First-principles data

MACE-MPA-0 (machine-learned potential) predicts that HfSnS4 (Cmmm, no. 65) has an average volume per atom of 23.0 Å3/atom. GW (G0W0 from PBE) gives Al3P2As (P3m1, no. 156) (+2.4% biaxial strain in the (0001) plane) a theoretical Eg^dir of 2.680 eV. DFT-PBEsol predicts that BaSc2ZrO6 (R32) has an E_form of -3.28 eV per atom. SevenNet-0+D3(BJ) (machine-learned potential) gives ordered WSe1.75Te0.25 (P3m1, no. 156) (+1.5% biaxial strain in the (0001) plane) an average volume per atom of 21.1 Å3/atom. DFT-r2SCAN predicts that NaInTe2 (I4/mcm, no. 140) (at 1 GPa) has a mh* (harmonic average over directions) of 0.502 mₑ. DFT-PBE gives ZnSnN2 (zinc tin nitride) (R3m, no. 160) an average volume per atom of 14.3 Å3/atom. PBE+D3(BJ) gives YTaIBr7 (P1, no. 1) an average volume per atom of 33.6 Å3/atom. DFT (LDA) predicts that V2CSi (R-3m, no. 166) (remark: doubtful: it includes the strain energy of another functional's geometry) has an E_form of -0.49 eV per atom. revPBE gives SnSi3 (P-4m2) (+0.75% uniaxial strain along [110]) (remark: without LO-TO splitting) a highest Γ-point phonon frequency of 434 cm^-1. HSE06@PBE predicts that CdHgBe2S4 (P3m1, no. 156) (+1.5% uniaxial strain along [0001]) has a theoretical Eg^dir of 1.713 eV. DFT-r2SCAN gives Ba6SiGeO10 (I-42m, no. 121) (-1% biaxial strain in the (110) plane) (remark: doubtful) a mh* (harmonic average over directions) of 1.198 mₑ. DFT-PBEsol gives Fe2ZrSi2 (I4/mmm, no. 139) (+2.4% biaxial strain in the (001) plane) a theoretical band gap of 0.00 eV. PET-OMat-S+D3(BJ) (machine-learned potential) predicts that WMoS2Se2 (P3m1, no. 156) (-2% biaxial strain in the (0001) plane) has an average volume per atom of 18.1 Å3/atom. DFT-r2SCAN predicts that WSe3 (tungsten triselenide) (Pm-3m, no. 221) has a near-Fermi-level density of states (DOS, window half-width ≈ 0.2 eV) of 0.669 states/eV per atom and an average vF of 5.922 10⁵ m/s. rVV10 predicts that LaPbPI2 (P-6m2) has an E_form of -0.69 eV per atom. DFT-PBE predicts that TiNbO4 (P-4m2) (on the lattice of ScNbO4) has a mean distance to the closest neighbouring atom of 1.972 Å and a mean distance between the titanium site and the 4 closest atoms of 1.976 Å.